NiZrS2 [Pnma] was studied in r²SCAN, where its enthalpy of formation equals -1.4 eV per atom. orthorhombic Li$_{2}$MnOS [Pmma] was studied in HSE06, where its theoretical smallest direct gap equals 2.96 eV.